When Co<sub>3</sub>RuY<sub>2</sub> (space group #166) is calculated with LDA, the near-Fermi-level density of states (DOS, window half-width ≈ 0.2 eV) is 1.353 states/eV per atom, the spin polarisation of the electronic states near the Fermi level is -25.21 % and the maximum local spin moment is 0.566 Bohr magnetons. We ran HSE06 on alpha-tin (space group #227) (+0.8% [001] uniaxial strain) and found that its near-Fermi-level density of states (DOS, window half-width ≈ 0.2 eV) is 0.009 states/eV per atom. When HfTiSi (space group I4/mmm) is calculated with PET-OMat-S (machine-learned potential), the formation enthalpy is -0.7 eV atom⁻¹. We ran revTPSS on Pt<sub>2</sub>MoW (space group #47) and found that its near-Fermi-level density of states (DOS, window half-width ≈ 0.2 eV) is 0.776 states/eV per atom and its ⟨v<sub>F</sub>⟩ is 3.749 10⁵ m/s. We ran r2SCAN-L on ReB2-type RuB2 (space group P63/mmc) (+2% uniaxial strain along [0001]) (remark: doubtful) and found that its energy relative to the unstrained structure is 7.639 meV per atom. We ran PBEsol on CaAl<sub>2</sub>S<sub>4</sub> (calcium thioaluminate) (space group #66) (remark: doubtful) and found that its hole effective mass (harmonic mean over directions) is 0.746 m₀. When Zn<sub>2</sub>Cd<sub>2</sub>MgO<sub>5</sub> (space group #44) is calculated with PBEsol, the softest optical mode frequency at q = 0 (negative if unstable) is 50.26 cm^-1, the average lattice thermal conductivity at room temperature is 12.60 W m-1 K-1 and the average lattice thermal conductivity of the isotopically pure crystal at room temperature is 13.25 W m-1 K-1. We ran PBEsol on LiScTe2 (space group P-3m1) and found that its mean atomic volume is 25 Å^3/atom.